DFT results

[r²SCAN, of the electrons alone, at long wavelengths] Mg3ZnTe4 in P-43m: birefringence δ = 0.000, refractive index (RI) = 2.361
[perturbation theory (r²SCAN)] Ga4SnSb2Te in I-42m: high-frequency dielectric constant used as input to AMSET = 15.6
[HSE06] BaBi2O6 in No. 162, temperature: 300: phonon thermal conductivity along c at 300 K from Boltzmann transport calculations with the HSE06 hybrid functional = 2.61 W/(m·K)
[r2SCAN] RaGeO3 in No. 166: total magnetic moment per atom = 0.00 Bohr magnetons per atom
[r²SCAN+rVV10] CuSbS3 in No. 9: crystallographic density D_x = 4.14 g/cm³, ΔE vs. competing phases = 162 meV atom⁻¹, E_coh = 3.36 eV atom⁻¹
[r²SCAN+rVV10] Nb3B2 in No. 127: plasma frequency ω_p along a = 4.24 eV, b-axis plasma energy ħω_p = 4.24 eV, c-axis plasma frequency = 5.39 eV, ħω_p (largest principal component) = 5.39 eV
[r2SCAN] V3Zn in No. 223: spin polarization of the current (negative for minority spin) = 0.00 %, lowest plasma frequency ω_p along any direction = 2.53 eV, ħω_p (largest principal component) = 2.53 eV, electron mean free path–resistivity product λρ_0 = 14.2 10⁻¹⁶ Ω m², resistivity–mean free path product along the most favorable axis = 14.2 10⁻¹⁶ Ω m², product of bulk resistivity and mean free path along the least favourable axis = 14.2 10⁻¹⁶ Ω m²
[r2SCAN] TiMn in No. 221: bulk modulus K = 85 GPa